DFT results

Crystal	Symmetry	Theory	Remark	Result
zinc zirconate (ZnZrO3)	#161	PET-OMat-S (machine-learned potential)	-	shear modulus (Hill average) 61.52 GPa; Young's modulus (Hill average) 161.0 GPa; elastic constant C11 243.4 GPa; elastic constant C12 110.0 GPa; elastic constant C13 89.18 GPa; elastic constant C33 207.4 GPa
Mo4Cr	#87	PET-OMat-S (machine-learned potential)	-	shear modulus (Hill average) 103.6 GPa; Young's modulus (Hill average) 271.7 GPa; elastic constant C11 389.4 GPa; elastic constant C12 183.3 GPa; elastic constant C13 147.9 GPa; elastic constant C33 421.0 GPa
Mo4Ag	I4/m	EAM (force field)	-	shear modulus (Hill average) 98.91 GPa; Young's modulus (Hill average) 253.2 GPa; elastic constant C11 315.6 GPa; elastic constant C12 119.1 GPa; elastic constant C13 128.3 GPa; elastic constant C33 343.1 GPa
GaSeO	#1	MACE-MPA-0 (machine-learned potential)	doubtful	shear modulus (Hill average) 22.83 GPa; Young's modulus (Hill average) 60.79 GPa; Poisson's ratio (Hill average) 0.331; longitudinal speed of sound in a polycrystal 4.136 km/s; transverse speed of sound in a polycrystal 2.077 km/s; elastic Debye temperature 268.5 K